trigonal CaMg2Sb2(0001) on a tetragonal InGaAs2(100) [zincblende (110)] substrate was studied in r²SCAN+rVV10 with HSE06 band edges, where its barrier height for holes going from CaMg2Sb2 to InGaAs2 equals 0.04 eV and its barrier height for electrons going from InGaAs2 to CaMg2Sb2 equals 0.66 eV. S impurity on a mixed (Ge,Si) site at the interface between Ti5Si3(0001) and Si0.5Ge0.5(111) (incorporated dose: 0.63x10^14 at/cm2) was studied in r²SCAN (remark: another sort of site lies lower; the contact is strongly strained; an idealized interface; this method failed its lab check), where its energy of segregation to the interface from within Si0.5Ge0.5 equals -3.65 eV and its energy of segregation to the interface from within Ti5Si3 equals -1.52 eV. VPt on ZnS(001) was studied in r²SCAN, where its interfacial energy γ equals 1.40 J/m2. Within r²SCAN+rVV10, F-43m AlSb(100) on P4/nmm SnO(001) is found to have a work of separation (WoS) of 0.37 J/m2, a shortest nearest-neighbor distance across the interface of 2.82 Å and an interface dipole potential step ΔV of 0.92 eV.